DFT (PBEsol) predicts that ZnInAlSeTe3 (P1) (remark: doubtful) has a mean electron mass of 0.13 m_e.